Computed values

Formula & Space group & Functional & Remark & Calculated onset–gap separation (E$_{onset}$ − E$_{gap}$) [eV] & Photon energy at which the direct absorption coefficient reaches 10 μm⁻¹ [eV] & α at 589 nm (direct transitions only) [per μm] & Theoretical maximum power conversion efficiency of a 0.5 μm thick solar cell from direct absorption [%] \\
\hline
orthorhombic Tl$_{2}$VIBr$_{5}$ & No. 44 & r2SCAN+U+rVV10 shifted to the HSE06 gap & - & 0.43 & 1.77 & 14 & 20.7 \\
zircon-type PrCrO$_{4}$ & - & r2SCAN+U shifted to the HSE06 gap & 4f levels left out & 0.13 & 4.25 & 0.00 & 7.3 \\